nickel adatom on tungsten (211) by DFT-PBEsol => shortest adatom–W bond length at the global-minimum site 2.36 Å, vertical adatom height in the most favourable adsorption site, referenced to the clean surface's outermost atom 0.98 Å, Bader charge at the lowest-energy site -0.39 e, absolute Hirshfeld spin moment of the adatom at its most stable site 0.00 Bohr magnetons
Co adatom on pseudomorphic 2 ML W/Ta(110) by r2SCAN+rVV10 (remark: the added element's arrangement is assumed) => shortest adatom–W bond length at the global-minimum site 2.40 Å, vertical adatom height in the most favourable adsorption site, referenced to the clean surface's outermost atom 1.69 Å, Bader charge at the lowest-energy site -0.27 e, absolute Hirshfeld spin moment of the adatom at its most stable site 1.94 Bohr magnetons